First-principles data

Mo (Im-3m), Se on Mo's site by LAK + defect scattering theory → residual resistivity in the dilute limit 9.01 μΩ cm per at.%
vitreous Si$_{4}$O$_{5}$N$_{2}$, one Xe atom, bottleneck of one cell, ring = 6 Si + 1 N + 5 O, d(bottleneck center–nearest atom) = 1.95 Å in the unperturbed host, guest–host d$_{min}$ = 2.69 Å for Xe···O by r²SCAN on r²SCAN+rVV10 geometries (remark: not checked against measurements; a learned potential made the glass) → barrier to permeation (highest point of the easiest path through the glass, relative to the free gas) 5.03 eV, barrier to diffusion (highest point of the easiest path through the glass, relative to the lowest site) 4.83 eV
the gas-phase reaction [Ca(NMe2)2]2 → 2 Ca(NMe2)2 by a collision-limit estimate on PBE0-D3(BJ) (remark: not checked against measurements) → log10 of an upper bound on the high-pressure rate constant in s⁻¹ (200 °C) -10.0, log10 of an upper bound on the high-pressure rate constant in s⁻¹ (300 °C) -5.0, log10 of an upper bound on the high-pressure rate constant in s⁻¹ (400 °C) -1.4
cation-anion co-doped Hf$_{0.5}$Zr$_{0.5}$O$_{2}$ (Ta on 6.25% of metal sites, N on 3.12% of anion sites) in the antipolar orthorhombic Pbca phase, fully relaxed Hf$_{15}$Zr$_{15}$Ta$_{2}$O$_{62}$N$_{2}$ supercell, one special quasi-random structure by PBEsol (remark: not checked against measurements) → shortest edge of the pseudocubic cell 4.999 Å, middle edge of the pseudocubic cell 5.056 Å, longest edge of the pseudocubic cell 5.224 Å
β-trisilicon tetranitride, P replacing Si, [defect] = 1×10²⁰ cm⁻³, q = +1, ignoring scattering from mobile carriers by HSE06 (partly with r²SCAN force constants) + T-matrix and Boltzmann transport (remark: the same calculation in r2SCAN missed its lab check on dopants that give free carriers; the defect's scattering is probably a little low; this method makes the pure crystal's conductivity far too high) → lattice thermal conductivity at 300 K (perpendicular to c) 131 W/(m K), lattice thermal conductivity at 300 K (along c) 298 W/(m K)
gas-phase reaction BMe2Et → BHMe2 + C2H4 by CCSD(T)//ωB97M-V (remark: the same calculation in ωB97M-V missed its lab check) → activation enthalpy at 298 K (one step) 147.4 kJ/mol
a-SiO$_{2}$ with 4.1 Si-CH$_{3}$ groups/nm², etch step (*O)3Si(CH3) + HCl(g) → (*O)3SiCl + CH4(g) (HCl replacing CH3), Si site with initial Si-O bond lengths of 1.61, 1.64 and 1.66 Å and Si-C of 1.84 Å, cleavage of the 1.84 Å bond, 1.45 nm² surface cell by HSE06-D3(BJ)//r²SCAN+rVV10 with a CCSD(T) cluster correction (remark: r2SCAN+rVV10 missed its lab check on barriers; may include the release of crowding strain; one patch of a glass that a learned potential made; one site of one small amorphous model) → activation barrier (from the adsorbed state) 2.50 eV, transition-state energy (relative to the separated reactants) 2.14 eV, reverse barrier (from the adsorbed products) 3.37 eV
low-density amorphous InGaZnO$_{4}$ (5.53 g/cm³) with one O atom replaced by N, O site originally coordinated by Ga (1.90 Å) and three In (2.25, 2.25 and 2.32 Å) by HSE06 (relaxed in HSE06) (remark: a learned potential made the glass; not checked against measurements, and a related check on crystals missed; one site in one model) → reaction energy of filling the O vacancy (negative if favourable) (from ½N2, charge 0 when empty and -1 when filled, Fermi level at the conduction band minimum) 1.86 eV, reaction energy of filling the O vacancy (negative if favourable) (from ½N2, charge +2 when empty and -1 when filled, Fermi level at the conduction band minimum) 1.10 eV
Cu(OH)⁻ formation through loss of neutral OH in DEA to gaseous Cu(OH)$_{2}$ by ωB97M-V//ωB97X-D3(BJ) (remark: not checked against measurements; the double hybrid and the other functionals disagree) → thermochemical threshold energy at 0 K 2.05 eV
reaction CH$_{2}$* + O* → CH* + OH* on the Cu(111) surface by harmonic transition-state theory on r²SCAN+rVV10//rev-vdW-DF2 (remark: the same calculation in rev-vdW-DF2 missed its lab check on barriers) → log10 of the forward rate constant in s⁻¹ (200 °C, per site at unit coverages) 2.2, log10 of the forward rate constant in s⁻¹ (300 °C, per site at unit coverages) 4.0, log10 of the forward rate constant in s⁻¹ (400 °C, per site at unit coverages) 5.3, log10 of the backward rate constant in s⁻¹ (300 °C, per site at unit coverages) 3.1
interstitial Rh atom in a-SiC:H with 42% H, charge state 0, ground-state site in each structural model, averaged over models by r2SCAN (remark: not checked against measurements; the glass is a bond-switching model; charge or spin leaves the guest in some cells) → solution energy (against bulk Rh) 0.66 eV, solution energy (against a free Rh atom) -4.75 eV
bare p(2×2) buckled-dimer (100) surface of silicon modified by adding 0.8 HBr per square nanometer, recoil ejection of Br from the surface, outward normal impulse on an outermost bromine atom bound to 1 surface silicon atom, 1.18 nm² simulation cell at 0 K by r²SCAN molecular dynamics (remark: this method missed its lab check on differences between elements' cohesive energies) → threshold recoil energy 4.77 eV, ratio of the threshold recoil energy to the frozen-atom removal energy 1.31
amorphous phase of In-Ga-Zn-O with 2:3:1 cation stoichiometry, O atom (bonded to 3 In; 3.03 Å from the defect) at an O vacancy holding two H (charge 0; as two H on metals; the missing O was bonded to 2 In, 1 Ga and 1 Zn; nearest metals In at 1.8 Å, Ga at 2.1 Å, Zn at 2.4 Å, In at 2.4 Å and In at 3.4 Å) by r2SCAN (remark: such values missed their lab check; a learned potential made the glass) → quadrupole coupling C_Q of ¹⁷O 5.57 MHz, field-gradient asymmetry η 0.33
a single Ir adatom on hydroxylated α-Al2O3(0001), with 15.3 bridging OH per nm², unreacted with the surface by PBEsol (remark: the same calculation in r2SCAN+rVV10 missed its lab check) → binding energy against the free atom (positive if bound) 1.75 eV
monoclinic hafnium dioxide, H-vacancy pair (H$_\text{i}$–V$_\text{O}$), charge state -2, 4-fold coordinated O site, C1 symmetry by PBEsol at r²SCAN's lattice → bond length H-Hf (the shortest at the defect) 1.976 Å
amorphous phase of In-Ga-Zn-O with 2:1:1 cation stoichiometry, In atom (bonded to 5 O at 2.01 to 2.45 Å), defect-free quenched configuration #3 by r2SCAN (remark: such values missed their lab check, which had only other elements; a learned potential made the glass) → quadrupole coupling C_Q of ¹¹⁵In -403 MHz, field-gradient asymmetry η 0.29
amorphous phase of In-Ga-Zn-O with 10:1:1 cation stoichiometry, O atom (bonded to 3 In and 1 Ga; to 2 In, 1 Ga and 1 Zn without the defect; 3.68 Å from the defect) at an O vacancy (charge +2; the missing O was bonded to 2 In and 1 Ga; nearest metals In at 2.0 Å, In at 2.2 Å, Ga at 2.3 Å, In at 3.6 Å and Zn at 3.8 Å) by LAK on r²SCAN geometries (remark: such values missed their lab check; a learned potential made the glass; includes a lasting rearrangement of the glass) → quadrupole coupling C_Q of ¹⁷O 1.52 MHz
ZrCp(NMe2)3 adsorbed on bare Ge(100), with buckled dimers (p(2×2)), adsorbed without dissociation, 0.78/nm² by HSE06-D3//r²SCAN+rVV10 (remark: the same calculation in r2SCAN+rVV10 missed its lab check) → adsorption energy (negative if bound) -2.23 eV
F at the coincidence interface of Rh(111) with O-terminated α-quartz SiO2(0001), one solute atom per 0.81 nm², matched at 13:4 surface cells, rotated by 13.9°, SiO2 strained by -1.5% and -1.5% by r2SCAN (remark: not checked against measurements; an idealized interface, with no sites tried inside the SiO2; a lower, rearranged form isn't counted) → segregation energy from a substitutional site in bulk Rh (negative if bound) (most stable site) -2.93 eV
the aqueous cleavage of the Ge-Ge bond of Ge(GeH3)2(OH)-GeH3 (a cluster model of germanium) by water, 3 further explicit waters, in pure water, direct path with no adduct by LC-ωPBE-D3(BJ)/SMD//B3LYP-D4 (remark: this method missed its lab check; the change with temperature is unreliable; rough, as its top isn't a saddle; ωB97M-V's barriers for Ge and SiGe are far above those from measured etch rates) → log10 of the Eyring rate per bond in s⁻¹ (80 °C, in pure water) -12.2, log10 of the Eyring rate per bond in s⁻¹ (160 °C, in pure water) -9.1
Cl loss from SOCl$_{2}$⁺ to give SOCl⁺ in the gas phase by ωB97M-V//ωB97X-D3(BJ) (remark: not checked against measurements) → dissociation energy at 0 K 0.94 eV
L21 GaNi$_{2}$Sc, at the r2SCAN equilibrium geometry by r²SCAN + spin-orbit coupling + Boltzmann transport with a constant mean free path (remark: not checked against measurements) → transverse orbital magnetoresistance Δρ/ρ (averaged over three axes, with field times mean free path at 100 T nm) 0.76 %, transverse orbital magnetoresistance Δρ/ρ (averaged over three axes, with field times mean free path at 1000 T nm) 24 %, longitudinal orbital magnetoresistance Δρ/ρ (averaged over three axes, with field times mean free path at 100 T nm) 0.23 %, longitudinal orbital magnetoresistance Δρ/ρ (averaged over three axes, with field times mean free path at 1000 T nm) 6.9 %
ZrSiO4 (I41/amd), Au on Si's site by r²SCAN with HSE06 band edges → zero phonon line (hole capture at charge -2) 3.50 eV, relaxation energy (hole capture at charge -2) 1.02 eV, mean phonon energy (hole capture at charge -2) 66 meV, classical barrier to nonradiative capture (hole capture at charge -2) 1.50 eV, emission width at 300 K (hole capture at charge -2) 0.66 eV
clean Co(0001), bis(ethylcyclopentadienyl)ruthenium adsorbed on a full inhibitor layer of aniline (bound by aniline → C6H6N* + ½ H2; 2.0 per nm²), 1.47 nm² slab cell, gas phase at 10 Pa by transition-state theory on r²SCAN+rVV10 (remark: not checked against measurements; the inhibitors move aside, over an unknown barrier; with estimated vibrations) → log10 of the equilibrium fractional coverage by the intact molecule, ignoring reactions (250 °C) -6.8
the Σ85 (760)[001] symmetric tilt grain boundary in fcc Al by r2SCAN (remark: not checked against measurements; may depend on the cell's size) → work of separation to the crystal's plain, relaxed faces 1.88 J/m²
clean Ru(0001), reaction Hf(NMe2)4 → Hf(NMe2)3* + NMe2* (Hf(NMe2)4 = tetrakis(dimethylamido)hafnium) at a full inhibitor layer of methanesulfonic acid (bound by MeSO3H → CH3SO3* + ½ H2; 5.7 per nm²), less one molecule per cell,, 1.57 nm² slab cell, gas phase at 10 Pa by transition-state theory on optB88-vdW//r²SCAN+rVV10 (remark: not checked against measurements; from a constrained structure, not a true saddle; with estimated vibrations) → log10 of the rate constant of the reaction from the adsorbed state in s⁻¹ (250 °C) -32.5
W (wolfram) (Im-3m, cubic), Re substituting for W at the unstable stacking fault for 1/2[11-1] slip on (112) by RPBE on r²SCAN geometries (remark: not checked against measurements) → segregation energy (on the site nearest the fault plane, negative if bound) -0.342 eV
the gas-phase reaction Rh(CH2CHCH2)3 → Rh(CH2CHCH2)2 + CH2CHCH2 by a collision-limit estimate on ωB97M(2)//PBE0-D3(BJ) with Lindemann falloff (remark: not checked against measurements; far from the other functionals) → log10 of an upper bound on the rate constant in s⁻¹ (300 °C, in 100 Pa of N2) -3.7
single Cu adatom on the Ta_0.75Ag_0.25 top layer of Ta(110) by r²SCAN+rVV10 (remark: not checked against measurements; the added element's arrangement is assumed) → hopping diffusion barrier in the easiest direction 0.590 eV, barrier for exchange with a surface atom 0.827 eV
gas-phase dissociation V(O)Me3 → VMe3 + O by B2GP-PLYP-D3(BJ)//ωB97X-D3(BJ) (remark: not checked against measurements) → bond dissociation energy at 0 K 7.32 eV
Ga-substituted Si$_{3}$Ge (P-4m2, 12.5% of the Ge sublattice, dopant concentration 1.5×10²¹ cm⁻³), ordered alloy, periodically repeated neutral dopants, lattice constants fixed at the undoped r2SCAN values, no SOC by LAK on r²SCAN geometries (remark: the same calculation in HSE06 missed its lab check) → optical effective mass along c (undoped host with as many holes in rigid bands) 0.390 m_e, optical effective mass perpendicular to c (undoped host with as many holes in rigid bands) 0.388 m_e
aqueous reaction H13FSi9 (SMILES F[Si]12[SiH2][SiH]3[SiH2][SiH]([SiH2][SiH]1[SiH2]3)[SiH2]2) + H2O → H15FOSi9 (SMILES O[Si]1(F)[SiH2][SiH]2[SiH2][SiH]([SiH3])[SiH2][SiH]1[SiH2]2), pure water as a continuum only, non-dissociated solutes at 1 mol/L by ωB97M-V/SMD//B3LYP-D4 (remark: checked against only a few measurements) → Gibbs energy of reaction at 25 °C -74.4 kJ/mol, electronic energy of reaction -98.8 kJ/mol